First-principles data

| formula | symmetry | case | functional | remark | result |
|---|---|---|---|---|---|
| Sc₂O₂Se(101̄0) | P6₃/mmc | - | r²SCAN | - | surface energy per unit area 0.76 J m-2 |
| B2 ScIr | - | spin-orbit: if heavy | Ziman's formula (on r2SCAN's electron-phonon coupling, with PBEsol's spin-orbit correction) | - | phonon-limited TCR at 300 K (r2SCAN, including any SOC correction) 0.368 % per K |
| Mg4Te3S | Pmm2 | - | r²SCAN | - | ion-clamped dielectric constant (r²SCAN) 4.77 |
| zirconium nitride fluoride | P2₁/c | - | r2SCAN+rVV10 | - | volume 12.6 A^3/atom |
| In₂GeSe | I4̄2d | - | G0W0 with the Wannier-Mott model (from r2SCAN) | with the binding by the Wannier-Mott model | calculated Eg^opt (G0W0+BSE) 0.31 eV; energy of the lowest-lying direct excitonic state at the G₀W₀+BSE level 0.31 eV |
| copper aluminium ditelluride | I4̄2d | temperature: 600, bands: hse06, carriers: holes, doping: 19 | AMSET without the carriers' screening of phonons (r2SCAN's bands fitted to HSE06's, with spin-orbit coupling) | - | μp at 600 K from AMSET 74 cm2/V·s; μh (AMSET, 600 K, second-best axis) 72 cm2/V·s; POP share of the total hole scattering rate at 600 K (pure crystal) 93 %; inverse hole lifetime due to polar phonons in the impurity-free crystal at 600 K 41.0 per ps; μh (p = 10¹⁹ cm⁻³, 600 K, AMSET) 49 cm2/V·s; AMSET electrical conductivity at 600 K for a hole concentration of 10¹⁹ cm⁻³ 78 S/cm |
| HfOSe | P213 | - | HSE06 | - | calculated bandgap energy 3.40 eV |
| BeSnAsP | Cc | - | Boltzmann equation in r2SCAN | - | ratio of coherence conductivity κc to total lattice thermal conductivity κL at 300 K (BTE with the r2SCAN functional) 0.00 %; lattice thermal conductivity anisotropy κ_max/κ_min at 300 K (r2SCAN) 1.07; κ_lat along the lowest-conductivity axis (T = 300 K, r²SCAN) 26.88 W m⁻¹ K⁻¹; mean fractional phonon linewidth ⟨Γ/ω⟩ at T = 300 K from r²SCAN 0.4 %; mean κ_lat at T = 300 K obtained by solving the phonon Boltzmann equation with r2SCAN force constants 27.71 W m⁻¹ K⁻¹ |